Compound	Space group	Method	Energy difference ΔE with respect to the C2/c phase [meV/atom]
tetragonal SiO2 (silicon dioxide)	I41/amd, tetragonal	non-SCC DFTB (tight binding)	314.1